At the GGA-PBEsol level, rhombohedral TiVCSi in R3m, #160 shows a near-Fermi-level density of states (DOS, window half-width ≈ 0.2 eV) of 0.794 states/eV per atom and a Fermi velocity averaged over the Fermi surface of 2.835 10⁵ m/s.
At the GGA-PBE level, orthorhombic Ba2ZnAsBi in Ima2, #46 (+2.4% strain along the [100] axis, no transverse cell relaxation) shows a calculated band gap of 0.37 eV.
At the Stillinger-Weber (force field) level, Hg5S3Se2 in R3m shows an atomic volume of 26.3 Å³ per atom.
According to r²SCAN, monoclinic Zr4SSe7 in C2, #5 has an electron effective mass of 0.94 m₀.